Simulation summary

| formula | space group | theory | result |
|---|---|---|---|
| Ba2SrTi2O7 | I4/mmm | r2SCAN+rVV10 | atomic volume 14 Å3/atom |
| Zn5SeS4 | I-4 | a calculation of effective masses (r2SCAN on HSE06's structure, without spin-orbit coupling) | electron density-of-states effective mass 0.18 m_0; hole density-of-states effective mass 2.08 m_0; average hole effective mass 0.78 m_0; smallest splitting between the lowest and next conduction bands near the conduction band minimum 2.87 eV; m*e along the lightest axis 0.19 m_0; effective electron mass mn* in the direction of largest mass 0.19 m_0 |
| Mg31Ru32GeP32 | Cm | r²SCAN | crystal density 5.99 g/cm^3; energy relative to competing phases 15 meV/atom; crystal binding energy relative to isolated atoms 4.50 eV/atom; DOS at the Fermi level 0.39 per eV per atom |
| Sc11Co4In9 | Cmmm | r2SCAN+rVV10 | B0 84 GPa |